- rhombohedral ZnIr<sub>2</sub>Sr [No. 166]: DFT-r2SCAN states at the Fermi level per eV per atom of its element (Sr 4d) 0.081, states at the Fermi level per eV per atom of its element (Ir 5d) 1.27, states at the Fermi level per eV per atom of its element (Zn 3d) 0.037
- Mn2CrGe [F-43m]: DFT-r2SCAN states at the Fermi level per eV per atom of its element (Mn 3d) 0.47, states at the Fermi level per eV per atom of its element (Cr 3d) 0.38, states at the Fermi level per eV per atom of its element (Ge 4s) 0.019, states at the Fermi level per eV per atom of its element (Ge 4p) 0.20
- tetragonal Ga<sub>4</sub>LaCa<sub>3</sub> [No. 123]: DFT-r2SCAN states at the Fermi level per eV per atom of its element (Ca 3d) 0.38, states at the Fermi level per eV per atom of its element (La 5d) 0.63, states at the Fermi level per eV per atom of its element (La 4f) 0.18, states at the Fermi level per eV per atom of its element (Ga 4s) 0.050, states at the Fermi level per eV per atom of its element (Ga 4p) 0.56
- tetragonal RuCa<sub>2</sub>O<sub>4</sub> [No. 139]: DFT-r2SCAN states at the Fermi level per eV per atom of its element (Ca 3d) 0.028, states at the Fermi level per eV per atom of its element (Ru 4d) 1.06, states at the Fermi level per eV per atom of its element (O 2p) 0.12
- cubic Pt<sub>4</sub>CuSe<sub>8</sub> [No. 216]: DFT-r2SCAN states at the Fermi level per eV per atom of its element (Cu 3d) 0.071, states at the Fermi level per eV per atom of its element (Pt 5d) 0.43, states at the Fermi level per eV per atom of its element (Se 4p) 0.34
- SrCaIr2N2 [P-4m2]: DFT-r2SCAN states at the Fermi level per eV per atom of its element (Sr 4d) 0.11, states at the Fermi level per eV per atom of its element (Ca 3d) 0.10, states at the Fermi level per eV per atom of its element (Ir 5d) 0.42, states at the Fermi level per eV per atom of its element (N 2p) 0.19
- tetragonal CuRhNiNb [No. 119]: DFT-r2SCAN states at the Fermi level per eV per atom of its element (Nb 4d) 0.67, states at the Fermi level per eV per atom of its element (Ni 3d) 0.39, states at the Fermi level per eV per atom of its element (Rh 4d) 0.34, states at the Fermi level per eV per atom of its element (Cu 3d) 0.14
- orthorhombic Cu<sub>5</sub>Pd<sub>6</sub>Sc [No. 65]: DFT-r2SCAN states at the Fermi level per eV per atom of its element (Sc 3d) 0.24, states at the Fermi level per eV per atom of its element (Pd 4d) 0.12, states at the Fermi level per eV per atom of its element (Cu 3d) 0.12
- tetragonal Sn<sub>6</sub>Au<sub>4</sub>La [No. 121]: DFT-r2SCAN states at the Fermi level per eV per atom of its element (La 5d) 0.70, states at the Fermi level per eV per atom of its element (La 4f) 0.14, states at the Fermi level per eV per atom of its element (Au 5d) 0.082, states at the Fermi level per eV per atom of its element (Sn 5s) 0.077, states at the Fermi level per eV per atom of its element (Sn 5p) 0.50
- tetragonal PdMgSrSi<sub>2</sub> [No. 119]: DFT-r2SCAN states at the Fermi level per eV per atom of its element (Sr 4d) 0.28, states at the Fermi level per eV per atom of its element (Pd 4d) 0.23, states at the Fermi level per eV per atom of its element (Si 3p) 0.39
- hexagonal Mg<sub>3</sub>Y<sub>4</sub> [No. 191]: DFT-r2SCAN states at the Fermi level per eV per atom of its element (Y 4d) 2.07
- monoclinic Bi<sub>4</sub>Zn<sub>2</sub>Sr<sub>3</sub> [No. 12]: r2SCAN+rVV10 states at the Fermi level per eV per atom of its element (Sr 4d) 0.10, states at the Fermi level per eV per atom of its element (Zn 3d) 0.006, states at the Fermi level per eV per atom of its element (Bi 6s) 0.008, states at the Fermi level per eV per atom of its element (Bi 6p) 0.28
- orthorhombic Pu<sub>2</sub>SrLiN<sub>4</sub> [No. 63]: DFT-r2SCAN states at the Fermi level per eV per atom of its element (Sr 4d) 0.025, states at the Fermi level per eV per atom of its element (Pu 6d) 0.028, states at the Fermi level per eV per atom of its element (Pu 5f) 0.61, states at the Fermi level per eV per atom of its element (N 2p) 0.070
- monoclinic La<sub>6</sub>Sb<sub>3</sub>Te<sub>2</sub>Se [No. 12]: r2SCAN+rVV10 states at the Fermi level per eV per atom of its element (La 5d) 0.60, states at the Fermi level per eV per atom of its element (La 4f) 0.12, states at the Fermi level per eV per atom of its element (Sb 5s) 0.002, states at the Fermi level per eV per atom of its element (Sb 5p) 0.080, states at the Fermi level per eV per atom of its element (Te 5s) 0.003, states at the Fermi level per eV per atom of its element (Te 5p) 0.061
- CsCl-type ZnTm: DFT-r2SCAN states at the Fermi level per eV per atom of its element (Tm 5d) 1.14, states at the Fermi level per eV per atom of its element (Zn 3d) 0.021
- orthorhombic AuCo<sub>3</sub>Zr<sub>8</sub> [No. 21]: DFT-r2SCAN states at the Fermi level per eV per atom of its element (Zr 4d) 1.14, states at the Fermi level per eV per atom of its element (Co 3d) 0.80, states at the Fermi level per eV per atom of its element (Au 5d) 0.096
- CrZnAl2 [I4/mmm]: DFT-r2SCAN states at the Fermi level per eV per atom of its element (Cr 3d) 0.83, states at the Fermi level per eV per atom of its element (Zn 3d) 0.015, states at the Fermi level per eV per atom of its element (Al 3p) 0.20
- monoclinic PtSr<sub>2</sub>Ba [No. 9]: DFT-r2SCAN states at the Fermi level per eV per atom of its element (Ba 5d) 0.78, states at the Fermi level per eV per atom of its element (Sr 4d) 0.60, states at the Fermi level per eV per atom of its element (Pt 5d) 0.057
- orthorhombic In<sub>2</sub>RuSc<sub>5</sub> [No. 55]: DFT-r2SCAN states at the Fermi level per eV per atom of its element (Sc 3d) 0.71, states at the Fermi level per eV per atom of its element (Ru 4d) 0.25, states at the Fermi level per eV per atom of its element (In 5s) 0.016, states at the Fermi level per eV per atom of its element (In 5p) 0.46
- rhombohedral Ir<sub>3</sub>YSi<sub>7</sub> [No. 167]: DFT-r2SCAN states at the Fermi level per eV per atom of its element (Y 4d) 0.013, states at the Fermi level per eV per atom of its element (Ir 5d) 0.012, states at the Fermi level per eV per atom of its element (Si 3p) 0.007
- tetragonal AlAuNi<sub>2</sub> [No. 123]: DFT-r2SCAN states at the Fermi level per eV per atom of its element (Ni 3d) 0.64, states at the Fermi level per eV per atom of its element (Au 5d) 0.10, states at the Fermi level per eV per atom of its element (Al 3p) 0.30
- monoclinic Cr<sub>4</sub>Sc<sub>2</sub>Ge<sub>3</sub>C<sub>3</sub> [No. 15]: DFT-r2SCAN states at the Fermi level per eV per atom of its element (Sc 3d) 0.28, states at the Fermi level per eV per atom of its element (Cr 3d) 0.44, states at the Fermi level per eV per atom of its element (Ge 4s) 0.021, states at the Fermi level per eV per atom of its element (Ge 4p) 0.24, states at the Fermi level per eV per atom of its element (C 2p) 0.058
- hexagonal ReZrSi [No. 189]: DFT-r2SCAN states at the Fermi level per eV per atom of its element (Zr 4d) 0.21, states at the Fermi level per eV per atom of its element (Re 5d) 0.39, states at the Fermi level per eV per atom of its element (Si 3p) 0.069
- monoclinic Cu<sub>6</sub>La<sub>6</sub>O<sub>17</sub> [No. 12]: DFT-r2SCAN states at the Fermi level per eV per atom of its element (La 5d) 0.010, states at the Fermi level per eV per atom of its element (La 4f) 0.007, states at the Fermi level per eV per atom of its element (Cu 3d) 0.27, states at the Fermi level per eV per atom of its element (O 2p) 0.12